Computed values

Formula	Space group	Method	Result
PtSb2 (platinum antimonide)	Pnnm, #58	r2SCAN meta-GGA	Pt 5d partial density of states at the Fermi level per eV per Pt atom 0.11; Sb 5s partial density of states at the Fermi level per eV per Sb atom 0.036; Sb 5p partial density of states at the Fermi level per eV per Sb atom 0.15
C13H13NO2S	P21	r²SCAN+rVV10	hole mass along the b-axis 6.7 m₀; hole effective mass m_h* at 3° from [100] 6.8 m₀
C11H13Cl2N3OPt	P-1, #2	r²SCAN+rVV10 shifted to the HSE06 gap	long-wavelength limit of the optical refractive index n_∞ 1.84; clamped-ion dielectric permittivity ε(∞) 3.39; n(589 nm) 1.91; zero-frequency electronic birefringence Δn(0) 0.416; optical birefringence at 589 nm 0.479; Abbe no. 16
K2NaIn3I6 (potassium sodium indium iodide)	C2/m, #12	r²SCAN+rVV10	average QTAIM charge of K 0.82 e; average QTAIM charge of Na 0.87 e; average QTAIM charge of In 0.64 e; average QTAIM charge of I -0.74 e
MgTaCo4 intermetallic	F-43m, #216	r2SCAN meta-GGA	E_form -0.02 eV per atom
Sc2Rh5GaB2 (scandium rhodium gallium boride)	P4/mbm, #127	r2SCAN meta-GGA	L* 75; a* -1; colour coordinate b* 5; CIELAB chroma 5
BaSrAuBi	F-43m	r²SCAN+rVV10	E_form -0.99 eV per atom
Sc2Pd4Al3 intermetallic	Cmce, #64	r2SCAN meta-GGA	Sc 3d partial density of states at the Fermi level per eV per Sc atom 0.95; Pd 4d partial density of states at the Fermi level per eV per Pd atom 0.17; Al 3p partial density of states at the Fermi level per eV per Al atom 0.39